| crystal | space group | functional | calculated smallest direct gap [eV] |
|---|---|---|---|
| Eu2GeO8Os | No. 5 | HSE06 hybrid DFT | 0.96 |